DFT results

We ran DD-r2SCAN on a gallium–hydrogen defect pair (Ga_Al–H_i) in alpha-Al2O3 (in its lowest form at each charge) (remark: not checked against measurements) and found that its min eig(Pij), elastic dipole tensor, q = +1, EF − E_VBM = 0 (positive for expansion) is 3.6 eV, its intermediate principal double-force moment of the defect (elastic dipole, positive = expansive), charge +1, Fermi level at the top of the valence band is 8.6 eV and its maximum eigenvalue of the elastic dipole tensor Pij for q = +1 and EF = E_VBM (positive = expansive) is 16.1 eV.
We ran DFT (r2SCAN) on an indium–niobium defect pair (In_Hf–Nb_Hf) in monoclinic HfO2 in P21/c (in its lowest form at each charge) (remark: not checked against measurements) and found that its lowest eigenvalue of the elastic dipole tensor in charge state 0 (positive for lattice expansion) is -2.1 eV, its median of the three elastic dipole tensor eigenvalues for the defect with charge 0 (positive when the crystal tends to expand) is -0.3 eV and its maximum eigenvalue of the elastic dipole tensor Pij for q = 0 (positive = expansive) is 1.7 eV.
We ran DFT (r2SCAN) on an oxygen–silicon defect pair (O_C–Si_C) in 4H-CSi in P63mc (in its lowest form at each charge) (remark: not checked against measurements) and found that its min eig(Pij), elastic dipole tensor, q = +2, EF − E_VBM = 0 (positive for expansion) is 11.5 eV, its intermediate principal double-force moment of the defect (elastic dipole, positive = expansive), charge +2, Fermi level at the top of the valence band is 23.0 eV and its maximum eigenvalue of the elastic dipole tensor Pij for q = +2 and EF = E_VBM (positive = expansive) is 31.2 eV.
When a gallium–phosphorus defect pair (Ga_Si–P_Si) in alpha-quartz O2Si (in its lowest form at each charge) is calculated with DD-r2SCAN (remark: not checked against measurements), the lowest eigenvalue of the elastic dipole tensor in charge state 0 (positive for lattice expansion) is -3.0 eV, the median of the three elastic dipole tensor eigenvalues for the defect with charge 0 (positive when the crystal tends to expand) is -0.4 eV and the maximum eigenvalue of the elastic dipole tensor Pij for q = 0 (positive = expansive) is 4.2 eV.
When N on O's site next to interstitial H in HfSiO4 in I41/amd (in its lowest form at each charge) is calculated with hybrid DFT (HSE06) (remark: not checked against measurements), the min eig(Pij), elastic dipole tensor, q = +2, EF − E_VBM = 0 (positive for expansion) is 1.8 eV, the intermediate principal double-force moment of the defect (elastic dipole, positive = expansive), charge +2, Fermi level at the top of the valence band is 7.8 eV and the maximum eigenvalue of the elastic dipole tensor Pij for q = +2 and EF = E_VBM (positive = expansive) is 12.3 eV.
When a cadmium–germanium defect pair (Cd_Ga–Ge_Ga) in GaN (in its lowest form at each charge) is calculated with DD-r2SCAN (remark: not checked against measurements), the lowest eigenvalue of the elastic dipole tensor in charge state 0 (positive for lattice expansion) is 8.6 eV, the median of the three elastic dipole tensor eigenvalues for the defect with charge 0 (positive when the crystal tends to expand) is 9.0 eV and the maximum eigenvalue of the elastic dipole tensor Pij for q = 0 (positive = expansive) is 10.1 eV.